Simulation summary

ωB97M-V//ωB97X-D3(BJ) run on gaseous BH3(AsH3), name: (arsine)trihydridoboron (remark: not checked against measurements) finished: vertical ionization energy = 11.11 eV, adiabatic ionization energy = 9.53 eV, adiabatic electron affinity (the anion is in loosely held pieces) = 0.45 eV, anion vertical detachment energy (the anion is in loosely held pieces) = 2.68 eV
r2SCAN on HSE06 geometries run on zinc blende Si0.5Ge0.5, B in an interstitial position, an ordered alloy, charge 0, spin 1/2, about Cs symmetry, nucleus: Si with 4 Ge at 2.32 to 2.41 Å, 2.32 Å from the atom with the most spin, mean of 2 alike (remark: this charge is never the stable one; the isotropic part lacks core polarization) finished: isotropic ²⁹Si hyperfine coupling a = -22.8 MHz, axial ²⁹Si hyperfine coupling b (A∥ = a + 2b) = -1.68 MHz
r2SCAN+rVV10//rev-vdW-DF2 run on the reaction CH3C(CH)(CH3)NH2* → CH3C(C)(CH3)NH2* + H* on Mo(110) (remark: the same calculation in rev-vdW-DF2 missed its lab check) finished: activation barrier from the adsorbed reactant = 0.38 eV
r2SCAN run on AlNi (space group Pm-3m), Ag diffusion via vacancies, on Ni's site, paired with a vacancy of Ni, rich limits set by the pure elements or spontaneous vacancies, ignoring other compounds (remark: this method missed its lab check; an upper bound; diffusion in real samples may be far faster) finished: activation energy of diffusion with equilibrium vacancies (Ni-rich) = 3.76 eV, activation energy of diffusion with equilibrium vacancies (Al-rich) = 2.71 eV